CeRhAs [Pnma]
functional: PBE
ρ: 8.68 g/cm3
energy above the convex hull of competing phases: -91 meV per atom
cohesive energy (E_coh): 5.49 eV/atom
DOS at the Fermi level: 0.31 per eV per atom

TlBr3 [I4132, No. 214], temperature: 300
functional: Boltzmann equation in PET-MAD (on a structure that the potential relaxed and DFT didn't)
phonon mean free path at 50% cumulative lattice thermal conductivity at 300 K (BTE, machine-learning potential): 10.2 nm